DFT results

With r²SCAN+rVV10, we obtain for tetragonal SrSnSb [#129] an unscreened free-electron (Drude) plasma energy of 3.77 eV, a smallest principal Drude plasma energy ħω_p of 2.30 eV, a lowest volume plasmon energy Ep of 13.06 eV, a total solar absorptance of an opaque surface of 56 %, a luminous transmittance T_lum for a 10 nm thin film of 39 % and a bandwidth of hyperbolic dispersion of 0.17 eV.

With r2SCAN, we obtain for hexagonal ordered Mg0.5Zn0.5Ag3 [#187] an unscreened free-electron (Drude) plasma energy of 7.76 eV, a smallest principal Drude plasma energy ħω_p of 7.30 eV, a lowest volume plasmon energy Ep of 7.74 eV, a plasmonic quality factor −ε1/ε2 at 633 nm of 5.2, a total solar absorptance of an opaque surface of 11 % and a luminous transmittance T_lum for a 10 nm thin film of 44 %.

With r2SCAN, we obtain for tetragonal ZrCuAs2 [#139] an unscreened free-electron (Drude) plasma energy of 4.66 eV, a smallest principal Drude plasma energy ħω_p of 2.81 eV, a lowest volume plasmon energy Ep of 18.43 eV, a total solar absorptance of an opaque surface of 41 %, a luminous transmittance T_lum for a 10 nm thin film of 23 % and a bandwidth of hyperbolic dispersion of 0.00 eV.

With r2SCAN, we obtain for monoclinic ordered W0.5Mo0.5Ni [#6] an unscreened free-electron (Drude) plasma energy of 5.41 eV, a smallest principal Drude plasma energy ħω_p of 3.88 eV, a lowest volume plasmon energy Ep of 17.42 eV, a total solar absorptance of an opaque surface of 36 %, a luminous transmittance T_lum for a 10 nm thin film of 14 % and a bandwidth of hyperbolic dispersion of 0.00 eV.

With r2SCAN, we obtain for orthorhombic VCr2C [#63] an unscreened free-electron (Drude) plasma energy of 3.60 eV, a total solar absorptance of an opaque surface of 38 %, a luminous transmittance T_lum for a 10 nm thin film of 15 % and a mean ε2 over 800–2500 nm (interband only, no Drude term) of 56.

Calculations on monoclinic Ag5AuTe6 [#12] with r²SCAN+rVV10 yield an unscreened free-electron (Drude) plasma energy of 5.21 eV, a smallest principal Drude plasma energy ħω_p of 4.13 eV, a lowest volume plasmon energy Ep of 2.45 eV, a spectral width of the transmission window above the plasmon of 0.00 eV, a plasmonic quality factor −ε1/ε2 at 633 nm of 2.5 and a total solar absorptance of an opaque surface of 29 %.

Calculations on Sr2IrAl [R3m] with r²SCAN+rVV10 yield an unscreened free-electron (Drude) plasma energy of 3.39 eV, a smallest principal Drude plasma energy ħω_p of 2.86 eV, a lowest volume plasmon energy Ep of 6.00 eV, a total solar absorptance of an opaque surface of 45 %, a luminous transmittance T_lum for a 10 nm thin film of 36 % and a bandwidth of hyperbolic dispersion of 0.00 eV.

With r²SCAN+rVV10, we obtain for monoclinic La4As2PTe [#10] an unscreened free-electron (Drude) plasma energy of 3.25 eV, a smallest principal Drude plasma energy ħω_p of 3.17 eV, a lowest volume plasmon energy Ep of 1.00 eV, a spectral width of the transmission window above the plasmon of 0.35 eV, a total solar absorptance of an opaque surface of 67 % and a luminous transmittance T_lum for a 10 nm thin film of 49 %.

With r2SCAN, we obtain for Y3Ni6Si2 [Im-3m] an unscreened free-electron (Drude) plasma energy of 1.52 eV, a lowest volume plasmon energy Ep of 15.25 eV, a plasmonic quality factor −ε1/ε2 at 633 nm of 0.45, a total solar absorptance of an opaque surface of 40 %, a luminous transmittance T_lum for a 10 nm thin film of 23 % and a mean ε2 over 800–2500 nm (interband only, no Drude term) of 42.

Calculations on orthorhombic Mg2RuIn [#44] with r2SCAN yield an unscreened free-electron (Drude) plasma energy of 3.41 eV, a smallest principal Drude plasma energy ħω_p of 2.14 eV, a lowest volume plasmon energy Ep of 13.75 eV, a total solar absorptance of an opaque surface of 51 %, a luminous transmittance T_lum for a 10 nm thin film of 24 % and a bandwidth of hyperbolic dispersion of 0.31 eV.

With r2SCAN, we obtain for tetragonal Co2MnGe [#123] an unscreened free-electron (Drude) plasma energy of 3.58 eV, a smallest principal Drude plasma energy ħω_p of 3.53 eV, a lowest volume plasmon energy Ep of 18.85 eV, a total solar absorptance of an opaque surface of 48 %, a luminous transmittance T_lum for a 10 nm thin film of 21 % and a bandwidth of hyperbolic dispersion of 0.00 eV.

With r2SCAN, we obtain for tetragonal ordered SrCu2As0.5P1.5 [#115] an unscreened free-electron (Drude) plasma energy of 4.62 eV, a smallest principal Drude plasma energy ħω_p of 2.51 eV, a lowest volume plasmon energy Ep of 15.09 eV, a total solar absorptance of an opaque surface of 50 %, a luminous transmittance T_lum for a 10 nm thin film of 62 % and a bandwidth of hyperbolic dispersion of 0.45 eV.

Calculations on monoclinic Ca8Ir2Ga [#12] with r2SCAN yield an unscreened free-electron (Drude) plasma energy of 2.42 eV, a smallest principal Drude plasma energy ħω_p of 2.32 eV, a lowest volume plasmon energy Ep of 10.31 eV, a plasmonic quality factor −ε1/ε2 at 633 nm of 0.35, a total solar absorptance of an opaque surface of 45 % and a luminous transmittance T_lum for a 10 nm thin film of 37 %.

Calculations on WMo [P21/m] with r2SCAN yield an unscreened free-electron (Drude) plasma energy of 7.82 eV, a smallest principal Drude plasma energy ħω_p of 7.73 eV, a lowest volume plasmon energy Ep of 10.84 eV, a total solar absorptance of an opaque surface of 36 %, a luminous transmittance T_lum for a 10 nm thin film of 15 % and a bandwidth of hyperbolic dispersion of 0.00 eV.

Calculations on orthorhombic Y2ScMg [#44] with r2SCAN yield an unscreened free-electron (Drude) plasma energy of 2.45 eV, a smallest principal Drude plasma energy ħω_p of 2.28 eV, a lowest volume plasmon energy Ep of 11.94 eV, a plasmonic quality factor −ε1/ε2 at 633 nm of 0.23, a total solar absorptance of an opaque surface of 43 % and a luminous transmittance T_lum for a 10 nm thin film of 27 %.

Calculations on orthorhombic ScPdGa2 [#62] with r2SCAN yield an unscreened free-electron (Drude) plasma energy of 3.70 eV, a smallest principal Drude plasma energy ħω_p of 2.72 eV, a lowest volume plasmon energy Ep of 14.62 eV, a total solar absorptance of an opaque surface of 44 %, a luminous transmittance T_lum for a 10 nm thin film of 18 % and a bandwidth of hyperbolic dispersion of 0.00 eV.

With r2SCAN, we obtain for La2Pd5Ga [I4mm] an unscreened free-electron (Drude) plasma energy of 2.83 eV, a smallest principal Drude plasma energy ħω_p of 2.37 eV, a lowest volume plasmon energy Ep of 11.51 eV, a plasmonic quality factor −ε1/ε2 at 633 nm of 0.05, a total solar absorptance of an opaque surface of 46 % and a luminous transmittance T_lum for a 10 nm thin film of 33 %.

With r2SCAN, we obtain for Ca2Ni2Zn3 [C2/m] an unscreened free-electron (Drude) plasma energy of 4.55 eV, a smallest principal Drude plasma energy ħω_p of 3.26 eV, a lowest volume plasmon energy Ep of 11.37 eV, a plasmonic quality factor −ε1/ε2 at 633 nm of 0.55, a total solar absorptance of an opaque surface of 36 % and a luminous transmittance T_lum for a 10 nm thin film of 38 %.

Calculations on tetragonal YPt6Sb [#123] with r2SCAN yield an unscreened free-electron (Drude) plasma energy of 2.72 eV, a lowest volume plasmon energy Ep of 13.26 eV, a total solar absorptance of an opaque surface of 44 %, a luminous transmittance T_lum for a 10 nm thin film of 16 %, a bandwidth of hyperbolic dispersion of 0.00 eV and a mean ε2 over 800–2500 nm (interband only, no Drude term) of 32.

Calculations on tetragonal Nb5Cu [#123] with r2SCAN yield an unscreened free-electron (Drude) plasma energy of 5.94 eV, a smallest principal Drude plasma energy ħω_p of 4.72 eV, a lowest volume plasmon energy Ep of 11.31 eV, a plasmonic quality factor −ε1/ε2 at 633 nm of 0.36, a total solar absorptance of an opaque surface of 32 % and a luminous transmittance T_lum for a 10 nm thin film of 19 %.

Calculations on tetragonal Pd4CuAl5 [#123] with r2SCAN yield an unscreened free-electron (Drude) plasma energy of 6.83 eV, a smallest principal Drude plasma energy ħω_p of 5.70 eV, a lowest volume plasmon energy Ep of 17.84 eV, a plasmonic quality factor −ε1/ε2 at 633 nm of 1.2, a total solar absorptance of an opaque surface of 30 % and a luminous transmittance T_lum for a 10 nm thin film of 50 %.

Calculations on hexagonal MgPd2Al3 [#191] with r2SCAN yield an unscreened free-electron (Drude) plasma energy of 4.31 eV, a smallest principal Drude plasma energy ħω_p of 3.55 eV, a lowest volume plasmon energy Ep of 15.31 eV, a plasmonic quality factor −ε1/ε2 at 633 nm of 1.0, a total solar absorptance of an opaque surface of 31 % and a luminous transmittance T_lum for a 10 nm thin film of 28 %.

With r2SCAN, we obtain for tetragonal Ta2Be [#140] an unscreened free-electron (Drude) plasma energy of 4.28 eV, a smallest principal Drude plasma energy ħω_p of 3.96 eV, a lowest volume plasmon energy Ep of 8.98 eV, a plasmonic quality factor −ε1/ε2 at 633 nm of 0.10, a total solar absorptance of an opaque surface of 41 % and a luminous transmittance T_lum for a 10 nm thin film of 24 %.

Calculations on orthorhombic BaGa2Si2 [#63] with r2SCAN yield an unscreened free-electron (Drude) plasma energy of 2.17 eV, a smallest principal Drude plasma energy ħω_p of 1.79 eV, a lowest volume plasmon energy Ep of 12.58 eV, a total solar absorptance of an opaque surface of 51 %, a luminous transmittance T_lum for a 10 nm thin film of 15 % and a bandwidth of hyperbolic dispersion of 0.00 eV.